Simulation summary

triclinic Mo2NaO13P3 (P-1) / r2SCAN+U / distance between the nearest phosphorus and oxygen atoms: 1.49 angstrom / distance between the nearest molybdenum and oxygen atoms: 1.67 angstrom / distance between the nearest sodium and oxygen atoms: 2.39 angstrom
LaPtIn4 (Cmcm) / DFT (r2SCAN) / C44: 27.0 GPa / C55: 51.7 GPa / C66: 32.1 GPa
orthorhombic Pt2ZnZr (Pmmn) / DFT (r2SCAN) / real permittivity ε′ at 633 nm: 4.7 / dielectric loss factor ε″ at 633 nm wavelength: 22
hexagonal BLaPd4 (P6/mmm) / DFT (r2SCAN) / per-atom electron population of the occupied La(5d) states: 1.9 / occupied La 5d band centre relative to E_F: -3.10 eV / per-atom electron population of the occupied La(4f) states: 0.2 / occupied La 4f band centre relative to E_F: -2.57 eV / per-atom electron population of the occupied Pd(4d) states: 9.2 / occupied Pd 4d band centre relative to E_F: -3.42 eV